- β-Si3N4(0001) with 6.0 OH and 6.0 NH per nm², reaction Ru(tmm)(CO)3 → Ru(tmm)(CO)2* + CO (Ru(tmm)(CO)3 = tricarbonyl(trimethylenemethane)ruthenium) at a full inhibitor layer of bis(dimethylamino)dimethylsilane (bound by SiMe2(NMe2)2 + H* → SiC4H12N* + C2H7N; 2.0 per nm²), less one molecule per cell,, 1.50 nm² cell, gas at 10 Pa: transition-state theory on HSE06-D3(BJ)//r2SCAN+rVV10 (remark: not checked against measurements; the reference layer relaxed to a lower form; the slab has a lower form; with estimated vibrations) log10 of the net rate per site in s⁻¹ at 150 °C, ignoring competing reactions -12.2, log10 of the net rate per site in s⁻¹ at 250 °C, ignoring competing reactions -9.9, log10 of the net rate per site in s⁻¹ at 350 °C, ignoring competing reactions -8.3
- clean (0001) facet of Ru, reaction Ru(dmbd)(CO)3 → Ru(dmbd)(CO)2* + CO* (Ru(dmbd)(CO)3 = tricarbonyl(2,3-dimethylbutadiene)ruthenium) at a full inhibitor layer of trimethoxy(propyl)silane (bound by Si(nPr)(OMe)3 → SiC6H15O3* + ½ H2; 1.9 per nm²), less one molecule per cell,, at a gas pressure of 10 Pa, in a 1.57 nm² simulation cell: transition-state theory on r2SCAN+rVV10 (remark: not checked against measurements; from a constrained structure, not a true saddle; with estimated vibrations) log10 of the net rate per site in s⁻¹ at 150 °C, ignoring competing reactions 4.2, log10 of the net rate per site in s⁻¹ at 250 °C, ignoring competing reactions 4.1, log10 of the net rate per site in s⁻¹ at 350 °C, ignoring competing reactions 4.1